First-principles data

r2SCAN+rVV10 run on Nb_4 on α-cristobalite SiO2(101) with 4.9 F/nm² (remark: this method missed its lab check; reactions weren't searched for, so a lower one may exist) finished: energy of the configuration with broken surface bonds relative to the lowest-energy intact one = -1.34 eV
DFT-PBEsol run on a 2-atom W cluster on θ-TaN(0001), with a full layer of NH in the places of the next N (remark: an idealized termination; the same calculation in r2SCAN+rVV10 missed its lab check; reactions weren't searched for, so a lower one may exist) finished: energy of the configuration with broken surface bonds relative to the lowest-energy intact one = -4.91 eV